First-principles data

Task: estimate the DFT (PBEsol) result for α-Fe (initial space group Fmmm, No. 69) (remark: doubtful).
Answer: elastic constant C11 319.6 GPa and elastic constant C12 167.5 GPa
As measured, it has a C11 of 237 GPa (α, bcc, single crystal, 298 K) and a C12 of 146.5 GPa (bcc).